First-principles data

With DFT-HSE06, we obtain for InAl₄As₃Sb₂ [No. 44] a volume per atom of 26.4 A^3/atom.
With r2SCAN+rVV10, we obtain for Ti5Cu2Ni [I4/mmm] a volume per atom of 14.4 A^3/atom.
With DFT-r2SCAN, we obtain for Cu₂Au₃Sn [No. 1] (remark: doubtful: the cells may differ in a second way, such as a distortion that only some of them made, so their differences needn't come from the stated change) a volume per atom of 16.7 A^3/atom.
Calculations on LaY₂B₆ [No. 166] with DFT-r2SCAN yield a volume per atom of 12.9 A^3/atom.
With PET-MAD-S 1.6 (machine-learned potential), we obtain for Ti₄C₂SnPb [No. 10] a volume per atom of 15.5 A^3/atom.
With DFT-r2SCAN, we obtain for BaY2SeS2 [C2/m] a volume per atom of 25.2 A^3/atom.
Calculations on In2Ga6As2Bi3Sb3 [C2] with PET-OMAD-S (machine-learned potential) yield a volume per atom of 29.5 A^3/atom.
With DFT-r2SCAN, we obtain for ZrTi2Pt2NiGe3 [Cm] a volume per atom of 17.3 A^3/atom.